Computed values

Formula	Symmetry	Case	Theory	Remark	Result
CuAg₂PS₄	#42	-	DFT-PBEsol	-	theoretical band gap 0.73 eV
In₃MgCa₃Sr	#160	R3m site ordering, fraction of unlike pairs = 25%	DFT-HSE06	doubtful: it includes the strain energy of another functional's geometry	energy relative to the R3m order with 50% unlike pairs 4.229 meV/atom
Fe₉CrV₂	#123	-	DFT-PBEsol	doubtful: it relaxed to a cell whose proportions differ from the given one's by over 8%	lowest optical phonon at the zone centre (negative if imaginary) 124.3 cm⁻¹
CsRbK2Sr4Bi4	I4mm	-0.8% biaxial strain in the (001) plane	DFT-HSE06	-	electron effective mass 0.17 electron masses
Co₅VNb₄	#123	-	DFT-r2SCAN	-	density of states within about 0.2 eV of the Fermi level 1.008 states/eV per atom
Ni₃Ru₃Ge₂Si₂	#8	-	DFT-r2SCAN	-	formation energy -0.26 eV per atom
AlBaGeF	#129	-	DFT-HSE06	doubtful: it includes the strain energy of another functional's geometry	formation energy -1.83 eV per atom
Ga4Fe4C	I4/mmm	-	PBEsol+DMFT	-	theoretical band gap 0.00 eV
TaRh2Al	P4/mmm	-	optB88-vdW	-	density of states within about 0.2 eV of the Fermi level 0.507 states/eV per atom; mean Fermi velocity 5.922 10⁵ m/s
C14H12O8S4	P-1	-	HSE06+D3	-	longest distance from C to its first shell of neighbours 1.484 Å
RhLi7	Fm-3m	-	rSCAN	-	density of states within about 0.2 eV of the Fermi level 0.367 states/eV per atom
Al₁₀MgO₁₆	#160	+1.6% [11̄00] uniaxial strain	PBE0	-	theoretical smallest direct gap 7.377 eV
cabriite (SnCuPd₂)	-	-	PET-MAD-S 1.6 (machine-learned potential)	-	volume 15.5 Å³ per atom
Al₄B₃P₃As₄	#160	-0.75% [0001] uniaxial strain	MACE-MPA-0 (machine-learned potential)	-	energy relative to the unstrained cell 0.401 meV/atom; uniaxial stress, positive in tension -0.945 GPa
A-type yttria	#164	-	DFT-PBEsol	-	hole mass (harmonic mean over directions) 0.875 m_e
Al₃Rh₄Mg	#65	-	rSCAN	doubtful: it includes the strain energy of another functional's geometry	formation energy -1.07 eV per atom